DFT results

P on Si's site with added H near the interface of HfO2/SiO2 on Si0.75Ge0.25(001) strained to Si, 2.1 Å into the Si0.75Ge0.25 from interface 1, the upper (001) face of Si0.75Ge0.25 against SiO2 by TASK (remark: one site in one model; one charge is only metastable; includes a wider rearrangement of the stack; its depth differs with its charge; the same calculation in HSE06 missed its lab check) => (+2/+1) charge transition level above the VBM of Si0.75Ge0.25 -0.36 eV, (+2/0) charge transition level above the VBM of Si0.75Ge0.25 -0.89 eV, (+1/0) charge transition level above the VBM of Si0.75Ge0.25 -1.43 eV
single germanium vacancy near the boundary between SiO2 and (110) Si0.75Ge0.25 pseudomorphically strained to silicon, 2.8 Å into the Si0.75Ge0.25 from interface 1, site bonded to 4 Si by HISS (remark: one site in one model; one charge is only metastable; a nearby site is lower; a lower state of another sort isn't counted; includes a wider rearrangement of the stack; not converged with the cell's size; the same calculation in HSE06 missed its lab check) => (+1/0) charge transition level above the VBM of Si0.75Ge0.25 -0.37 eV
Ni on Si's site near the interface of pseudomorphic Si0.75Ge0.25 on Si(001), 2.1 Å into the Si0.75Ge0.25 from interface 1, site bonded to 4 Si by HISS (remark: one site in one model) => (0/-1) charge transition level above the VBM of Si0.75Ge0.25 0.49 eV, (-1/-2) charge transition level above the VBM of Si0.75Ge0.25 0.89 eV